Simulation summary

## 4H-silicon carbide [P63mc], native C interstitial (C_i), 4H polytype, charge +1, spin 1/2, about C1 symmetry, nucleus: Si with 4 C at 1.82 to 1.87 Å, 1.82 Å from the atom with the most spin
DD-PBE0 on HSE06 geometries results
spin density integrated over the atom's Voronoi cell: 0.025 electrons

## silicon, B-Pt pair (BSi–PtSi), charge 0, spin 1/2, about C3v symmetry, nucleus: Si with 4 Si at 2.35 to 2.40 Å, 3.64 Å from the atom with the most spin, mean of 3 alike
DD-PBE0 on HSE06 geometries results
spin density integrated over the atom's Voronoi cell: 0.040 electrons

## β-silicon nitride, substitutional Y impurity at the Si site (YSi), charge -2, spin 1/2, about Cs symmetry, nucleus: Si with 4 N at 1.62 to 1.76 Å, 3.07 Å from the atom with the most spin, mean of 2 alike
HSE06 results
remark: this charge is never the stable one
spin density integrated over the atom's Voronoi cell: 0.013 electrons
atomic s spin population ρs (PAW sphere): 0.006 electrons
spin-up minus spin-down p occupation in the atom's PAW sphere: 0.007 electrons
d-orbital spin population in the atom's PAW sphere: 0.001 electrons

## monoclinic hafnium oxide [P21/c], C-vacancy pair (CO–VO), charge +1, spin 1/2, on the O site with 4 Hf at a mean 2.20 Å and the O site with 3 Hf at a mean 2.08 Å, about C1 symmetry, nucleus: C with 4 Hf at 2.12 to 2.37 Å, part of the defect and with the most spin
r²SCAN on HSE06 geometries results
remark: this charge is never the stable one
spin density integrated over the atom's Voronoi cell: 0.676 electrons